Calculated properties

monoclinic HZO [Pc, #7], oxygen-oxygen pair (O_i–O_i), polar orthorhombic phase, Hf and Zr in alternate (001) planes, charge +1, spin 1/2, about C1 symmetry, nucleus: O with 1 O at 1.43 Å, 1 Zr at 2.10 Å and 1 Hf at 2.13 Å, part of the defect, 2.58 Å from the atom with the most spin by PBEsol on HSE06 geometries (remark: this charge is never the stable one) -> isotropic hyperfine interaction with the oxygen-17 nucleus -1.60 MHz, anisotropic part b of the ¹⁷O hyperfine interaction (A∥ = a_iso + 2b) -9.76 MHz, ¹⁷O NQCC -16.7 MHz, spin density integrated over the atom's Voronoi cell 0.052 electrons
anatase titanium dioxide, titanium vacancy (VTi), charge -1, spin 1/2, about Cs symmetry, nucleus: O with 1 O at 1.31 Å and 2 Ti at 2.01 to 2.23 Å, 1.31 Å from the atom with the most spin by r2SCAN on HSE06 geometries (remark: this charge is never the stable one; the state is in doubt; in a test radical the isotropic part was over 25% off the all-electron value) -> isotropic hyperfine interaction with the oxygen-17 nucleus -58.6 MHz, anisotropic part b of the ¹⁷O hyperfine interaction (A∥ = a_iso + 2b) -75.0 MHz
bixbyite indium oxide, yttrium-on-indium substitution (YIn), charge +1, spin 1/2, on the In site with 6 O at a mean 2.19 Å, about C2 symmetry, nucleus: O with 4 In at 2.11 to 2.25 Å, 2.9 Å from the atom with the most spin, mean of 2 alike by DD-PBE0 on HSE06 geometries -> isotropic hyperfine interaction with the oxygen-17 nucleus 0.05 MHz, anisotropic part b of the ¹⁷O hyperfine interaction (A∥ = a_iso + 2b) -4.97 MHz, ¹⁷O NQCC -1.91 MHz, spin density integrated over the atom's Voronoi cell 0.026 electrons
alpha-quartz silica, aluminum-germanium pair (AlSi–GeSi), charge 0, spin 1/2, about C1 symmetry, nucleus: O with 1 Si at 1.62 Å and 1 Ge at 1.71 Å, 2.82 Å from the atom with the most spin by PBEsol on HSE06 geometries (remark: HSE06, which gave the structure, may spread the hole too far) -> isotropic hyperfine interaction with the oxygen-17 nucleus 0.87 MHz, anisotropic part b of the ¹⁷O hyperfine interaction (A∥ = a_iso + 2b) -7.24 MHz, ¹⁷O NQCC -6.56 MHz, spin density integrated over the atom's Voronoi cell 0.043 electrons
monoclinic hafnium oxide [P21/c, #14], hydrogen-hydrogen pair (H_i–H_i), charge -1, spin 1/2, about Ci symmetry, nucleus: O with 3 Hf at 2.04 to 2.10 Å and 2 H at 2.10 to 2.30 Å, 2.1 Å from the atom with the most spin, mean of 2 alike by HSE06 hybrid DFT (remark: this charge is never the stable one) -> isotropic hyperfine interaction with the oxygen-17 nucleus -4.26 MHz, anisotropic part b of the ¹⁷O hyperfine interaction (A∥ = a_iso + 2b) -1.39 MHz, ¹⁷O NQCC 1.15 MHz, asymmetry parameter η 0.79, spin density integrated over the atom's Voronoi cell 0.010 electrons, PAW-sphere p spin population of the atom 0.002 electrons
HfSiO4 [I41/amd], B on Si's site, charge 0, spin 1/2, about Cs symmetry, nucleus: O with 1 B at 1.45 Å and 2 Hf at 2.14 to 2.22 Å, 2.5 Å from the atom with the most spin, mean of 2 alike by r2SCAN on HSE06 geometries (remark: in a test radical the isotropic part was over 25% off the all-electron value) -> isotropic hyperfine interaction with the oxygen-17 nucleus -7.58 MHz, anisotropic part b of the ¹⁷O hyperfine interaction (A∥ = a_iso + 2b) -12.3 MHz
alpha-alumina, lanthanum-on-aluminum substitution (LaAl), charge +1, spin 1/2, about C1 symmetry, nucleus: O with 4 Al at 1.84 to 1.99 Å, 2.75 Å from the atom with the most spin by DD-PBE0 on HSE06 geometries -> isotropic hyperfine interaction with the oxygen-17 nucleus -4.33 MHz, anisotropic part b of the ¹⁷O hyperfine interaction (A∥ = a_iso + 2b) -4.21 MHz, ¹⁷O NQCC 2.28 MHz, spin density integrated over the atom's Voronoi cell 0.022 electrons
B4 zinc oxide, fluorine-vacancy pair (FO–VZn), charge 0, spin 1/2, about C1 symmetry, nucleus: O with 4 Zn at 1.96 to 1.99 Å, 3.02 Å from the atom with the most spin by DD-PBE0 on HSE06 geometries -> isotropic hyperfine interaction with the oxygen-17 nucleus -3.29 MHz, anisotropic part b of the ¹⁷O hyperfine interaction (A∥ = a_iso + 2b) -5.68 MHz, ¹⁷O NQCC -0.54 MHz, spin density integrated over the atom's Voronoi cell 0.030 electrons
m-zirconia, arsenic-on-zirconium substitution (AsZr), charge 0, spin 1/2, about C1 symmetry, nucleus: O with 1 As at 2.15 Å and 3 Zr at 2.18 to 2.33 Å, 2.15 Å from the atom with the most spin by HSE06 hybrid DFT (remark: this charge is never the stable one) -> isotropic hyperfine interaction with the oxygen-17 nucleus -59.4 MHz, anisotropic part b of the ¹⁷O hyperfine interaction (A∥ = a_iso + 2b) -28.2 MHz, ¹⁷O NQCC -3.92 MHz, asymmetry parameter η 0.07, spin density integrated over the atom's Voronoi cell 0.176 electrons, l = 0 projected spin population in the atom's PAW sphere 0.008 electrons
MgO [Fm-3m], N on O's site, charge 0, spin 1/2, about D3d symmetry, nucleus: O with 6 Mg at 2.08 to 2.11 Å, 3.01 Å from the atom with the most spin, mean of 6 alike by PBEsol on HSE06 geometries -> isotropic hyperfine interaction with the oxygen-17 nucleus 1.65 MHz, anisotropic part b of the ¹⁷O hyperfine interaction (A∥ = a_iso + 2b) -0.12 MHz, ¹⁷O NQCC 0.41 MHz, spin density integrated over the atom's Voronoi cell -0.002 electrons
sinoite (disilicon dinitride oxide), aluminum-vacancy pair (AlSi–VN), charge +1, spin 1/2, about C1 symmetry, nucleus: O with 2 Si at 1.59 to 1.66 Å, 1.59 Å from the atom with the most spin by HSE06 hybrid DFT (remark: this charge is never the stable one; not fully relaxed) -> isotropic hyperfine interaction with the oxygen-17 nucleus -26.7 MHz, anisotropic part b of the ¹⁷O hyperfine interaction (A∥ = a_iso + 2b) -7.04 MHz, ¹⁷O NQCC -5.64 MHz, asymmetry parameter η 0.31, spin density integrated over the atom's Voronoi cell 0.044 electrons, l = 0 projected spin population in the atom's PAW sphere 0.003 electrons
tetragonal rutile tin dioxide, nitrogen-hydrogen pair (N_O–H_i), charge +1, spin 1/2, about Cs symmetry, nucleus: O with 1 H at 0.98 Å and 3 Sn at 2.16 to 2.24 Å, 2.72 Å from the atom with the most spin by DD-PBE0 on HSE06 geometries (remark: a lower, rearranged state exists) -> isotropic hyperfine interaction with the oxygen-17 nucleus 5.34 MHz, anisotropic part b of the ¹⁷O hyperfine interaction (A∥ = a_iso + 2b) -0.38 MHz, ¹⁷O NQCC -4.78 MHz, spin density integrated over the atom's Voronoi cell -0.004 electrons
beta-gallium oxide, cobalt-on-gallium substitution (CoGa), charge +1, spin 1/2, on the Ga site with 6 O at a mean 2.00 Å, about Cs symmetry, nucleus: O with 1 Co at 1.84 Å and 2 Ga at 1.88 Å, 1.84 Å from the atom with the most spin by PBEsol on HSE06 geometries -> isotropic hyperfine interaction with the oxygen-17 nucleus -10.5 MHz, anisotropic part b of the ¹⁷O hyperfine interaction (A∥ = a_iso + 2b) -22.9 MHz, ¹⁷O NQCC 5.10 MHz, spin density integrated over the atom's Voronoi cell 0.137 electrons
monoclinic IGZO [P2/m, #10], gallium vacancy (VGa), Ga and Zn ordered in rows, charge -2, spin 1/2, about Cs symmetry, nucleus: O with 3 In at 2.09 to 2.10 Å, 3.22 Å from the atom with the most spin by HSE06 hybrid DFT (remark: this charge is never the stable one; a lower, rearranged state exists; the state is in doubt) -> isotropic hyperfine interaction with the oxygen-17 nucleus -4.92 MHz, anisotropic part b of the ¹⁷O hyperfine interaction (A∥ = a_iso + 2b) -3.51 MHz, ¹⁷O NQCC 3.42 MHz, asymmetry parameter η 0.18, spin density integrated over the atom's Voronoi cell 0.019 electrons, l = 0 projected spin population in the atom's PAW sphere 0.001 electrons